At the DFT-r2SCAN level, the (100) facet of PdLi3 in Fm-3m, no. 225 (terminated by 2 Li, with LiPd beneath) shows a work function of 3.02 eV. At the DFT-r2SCAN level, the (110) surface of V3Co in Pm-3n (ending in V over Co) shows a work function of 3.79 eV.